tetragonal europium bismuth oxide (Eu4Bi2O) (I4/mmm, tetragonal) / r2SCAN meta-GGA / magnetic moment 4.00 μB/atom
InBi (P21/m), 2 + 2 superlattice / DFT-LDA / calculated VBM–CBM gap 0.00 eV
CaPbTl2Se2Br2 (R3m), 1 + 1 superlattice / RPA@r2SCAN / ΔH_f -1.21 eV per atom
cubic intermetallic Zr6CdIn (F4_132, cubic), superlattice with 2/2 periodicity / v2-sregTM / calculated VBM–CBM gap 0.00 eV
tetragonal barium palladium silver antimonide (BaPdAgSb2) (P4/nmm, tetragonal) / TPSS (remark: doubtful: it includes the strain energy of another functional's geometry) / ΔH_f -0.69 eV per atom
monoclinic Cs2AuCuTeSe (Cm, monoclinic), superlattice with 1/1 periodicity / PET-OMat-S+D3(BJ) (machine-learned potential) / bulk modulus 15 GPa
zinc-blende gallium mononitride / DFT-LDA / ε(0) 10.1; vs measured: static permittivity = 9.4 (zincblende, 300 K)
hcp aluminium / PET-MAD-S 1.6 (machine-learned potential) / bulk modulus 86 GPa; vs measured: Al (Fm-3m): bulk modulus = 70 GPa
monoclinic copper silver indium telluride (CuAgIn2Te4) (Pm, monoclinic), superlattice with 1/1 periodicity / r2SCAN meta-GGA / volumetric mass density 5.843 g cm⁻³ / mean nearest-neighbor separation 2.685 angstrom / cell length a 6.368 angstrom / b 4.517 angstrom / lattice parameter c 9.005 angstrom / ∠(a, c) of the conventional cell 90.03 deg
monoclinic Ti2Pd2SiGe (P2_1/m, monoclinic), superlattice with 2/2 periodicity / LAK (remark: doubtful: the average over energy may be far from the value at the Fermi level itself, and can even change the other way) / D(E) averaged from about 0.4 eV below to about 0.4 eV above E_F 0.386 states/eV per atom
B19 TiAu (Pmma, orthorhombic) / HISS / calculated VBM–CBM gap 0.00 eV
silicon monophosphide, 2D slab, parallel bilayer, P-on-Si stacking / r2SCAN meta-GGA / CBM depth below vacuum 4.53 eV
Zr3Ta3AlIr (R32), 2 + 2 superlattice / DFT (PBEsol) / V/N 18.3 Å³/atom
1T-chromium ditelluride / DFT-LDA / V/N 23.2 Å³/atom
T-yttrium orthotantalate (I4_1/a, tetragonal) / DFT (PBEsol) (remark: doubtful) / directionally averaged hole effective mass (harmonic mean) 1.922 m_e
tetragonal Ti2Pt2CuPdAu2 (P-4m2, tetragonal), superlattice with 1/1 periodicity / OFR2 (remark: doubtful: it includes the strain energy of another functional's geometry) / ΔH_f -0.57 eV per atom